Calculated properties

At the r²SCAN level, D019 InSc₃ shows a bulk elastic modulus of 68 GPa.
According to r²SCAN, In₂NiY in Cmcm has a bulk elastic modulus of 89 GPa.
At the r²SCAN level, Hg₃Gd in P6₃/mmc shows a bulk elastic modulus of 67 GPa.
At the LDA level, PrTiGe in P4/nmm shows a bulk elastic modulus of 83 GPa.
According to r²SCAN, InRhAu₂ in P4/mmm has a bulk elastic modulus of 162 GPa.
According to r2SCAN+rVV10, SbSeI in Pnma has a bulk elastic modulus of 21 GPa.
According to r2SCAN+U, FeMn₂SbO₆ in R3 has a bulk elastic modulus of 163 GPa.
According to PBEsol, NbVCo in Amm2 has a bulk elastic modulus of 225 GPa.